Simulation summary

r²SCAN+rVV10 gives MoN3Ta2(11-20) (P-6m2) (8.7 Å film) an E_vac − EF of 4.63 eV.

HSE06 gives C6Hf5Sc(010) (C2/m) (4.9 Å film) an E_vac − EF of 3.92 eV.

r2SCAN gives IrPtSi2Y(100) (P4/nmm) (6.1 Å film) an E_vac − EF of 4.34 eV.

r²SCAN+D3(BJ)-ATM predicts that Au2ScZn(110) (Fm-3m) (6.9 Å film) has an E_vac − EF of 3.96 eV.

LDA predicts that the (100) surface of MgPdGa (Pnma) (11.6 Å film) has an E_vac − EF of 3.69 eV.

PBEsol+D3(BJ) predicts that the (11-20) surface of CaAu2Al (R-3m) (8.9 Å film) has an E_vac − EF of 4.04 eV.

r²SCAN+SOC predicts that Ta2VW3(110) (P4/mmm) (4.5 Å film) has an E_vac − EF of 4.72 eV.

r2SCAN gives MoRu(100) (C2) (10.5 Å film) an E_vac − EF of 4.27 eV.